SrCdI4 in Cmcm, (100) surface by r2SCAN → surface energy 0.12 J/m2
Si₃BP₅ in P2₁ by r2SCAN+rVV10 → magnetic moment 0.00 μB/atom
Hf₄Ta₅W₁₀ in R3m by r2SCAN → shear modulus 89 GPa, Young's modulus of elasticity 236 GPa
(211)-oriented PbBr₂ surface in Fm-3m by r2SCAN → surface energy 0.17 J/m2
Ta4Mn5CoAl2 in C2/m, (001) surface by r2SCAN → surface energy 2.54 J/m2
In₂WN₄ in R-3 by r2SCAN → crystallographic density Dx 6.66 g/cm3, energy above the lowest-energy combination of other phases 54 meV/atom, cohesive energy per atom 4.76 eV/atom
NaAgSc₂Se₄ in R-3m by r2SCAN → bulk elastic modulus 56 GPa
Ag₂ZnSnS₃ in P2₁ by r2SCAN+rVV10 → calculated minimum direct band gap 1.78 eV
Ti₂AuGa in I4/mmm by PET-OMat, harmonic, on a structure that the potential relaxed and DFT didn't → MLIP-predicted lowest ω_opt(Γ) (< 0 if imaginary) 113 cm⁻¹, highest Γ-point phonon frequency without LO-TO splitting (machine-learning potential) 238 cm⁻¹, lowest cell-doubling zone-boundary phonon frequency (MLIP, imaginary modes shown as negative) 55 cm⁻¹, MLIP minimum phonon frequency ω_min (negative if imaginary, otherwise 0) 0 cm⁻¹, highest phonon frequency from a machine-learned interatomic potential 253 cm⁻¹, ⟨ωph⟩ (ML potential) 149 cm⁻¹
MoRh₈ in P-6m2 by isotropic Eliashberg theory in r2SCAN → isotropic Eliashberg Tc (r2SCAN) 0.9 K
CaCuN in P4₂/mmc by r2SCAN → cell volume per atom 15.1 Å³ per atom
Mg₃TaO₅ in Cm by r2SCAN → crystallographic density Dx 5.71 g/cm3, energy above the lowest-energy combination of other phases 91 meV/atom, cohesive energy per atom 5.93 eV/atom
Ni₃Pd₁₃ in Amm2 by r2SCAN → formation energy from the elements 0.00 eV/atom
Ba3IrO6 in C2/m by r2SCAN → calculated electronic band gap 0.81 eV
Ta₁₀Au in I4/mmm by r2SCAN → formation energy from the elements -0.02 eV/atom
Te₄S₂ in C2/m by r2SCAN+rVV10 → crystallographic density Dx 5.01 g/cm3, energy above the lowest-energy combination of other phases 73 meV/atom, cohesive energy per atom 2.62 eV/atom
Ag12PdAu3Te6Cl2 in R32 by r2SCAN+rVV10 → magnetic moment 0.00 μB/atom
MgSc₂ON₂ in P2₁/m by r2SCAN → cell volume per atom 10.9 Å³ per atom
Al2SiN3 in Pnnm by r2SCAN → magnetic moment 0.00 μB/atom
PO₂F in P2₁2₁2₁ by r2SCAN+rVV10 → crystallographic density Dx 2.80 g/cm3, energy above the lowest-energy combination of other phases 11 meV/atom, cohesive energy per atom 4.90 eV/atom
Ti₂CN₄ in P3 by r2SCAN+rVV10 → formation energy from the elements -1.06 eV/atom
ScNi2Al2Si in P63/mmc by a learned potential, on a structure that the potential relaxed and DFT didn't → equilibrium volume V0 from ML force field relaxation only (no DFT relaxation) 14.10 Å³ per atom, E_f (MLIP energy and geometry, not DFT-relaxed) -0.559 eV/atom, ΔE_MLIP vs. competing phases (MLIP-relaxed, not DFT-relaxed) 177 meV/atom
AlRuO₄ in I4₁md by HSE06 → calculated minimum direct band gap 1.46 eV
TiNi₆Si in Fm-3m by r2SCAN → cell volume per atom 10.9 Å³ per atom